Nb₂Tl₄S₁₁ in P1̄, cell and ions relaxed in r2SCAN+rVV10 | DD-r²SCANH with spin-orbit coupling | calculated direct band gap 2.08 eV